OH-terminated α-Al2O3(0001) with 15.3 bridging OH nm⁻², band of the bend of OH bonded to two Al and Ti (mixed with the bend of OH bonded to two Al; the highest in wavenumber of 4 such; one mode per cell) at the reacting site after the step O-SiMe3* + TiCl4 → O-TiCl3* + SiMe3Cl (earlier: SiMe3(NMe2) binds at O-H and loses NMe2 as HNMe2), 1.4 nm² cell by GGA-PBEsol (remark: such values missed their lab check in r2SCAN+rVV10; the product may have lower forms) -> harmonic wavenumber 1148 cm-1
amorphous InGaZnO4, Zn atom (bonded to 4 O; 3.77 Å from the defect) at an O vacancy (charge +2; the missing O was bonded to 3 In; nearest metals In at 2.1 Å, In at 2.2 Å, In at 2.4 Å, Ga at 3.2 Å and In at 3.3 Å) by LAK on r²SCAN geometries (remark: such values missed their lab check; a learned potential made the glass) -> quadrupole coupling C_Q of ⁶⁷Zn -26.7 MHz
Si(001) with an overlayer of HfO2, O atom (bonded to 2 Si at 1.62 to 1.70 Å with an angle of 133°; 1.6 Å from the defect's centre; 0.1 Å into the Si from the interface) at a Si dangling bond (backed by two Si and one O) (charge +1; 0.9 Å into the Si from the interface) in a stack by HSE06 ΔSCF (remark: atoms' shifts narrowly missed their lab check; one small model of the interface; includes this model's interface dipole) -> core-level O 1s binding-energy shift (relative to the mean line inside the amorphous HfO2 without the defect) 1.66 eV
cubic Y2O3, point defect N_O, net spin 1 μB at charge 0 and 0 μB at charge -1 by HISS (remark: such values missed their lab check) -> vertical emission energy if radiative (electron capture at charge 0) 2.07 eV, vertical photoionization energy (electron release from charge -1) 4.37 eV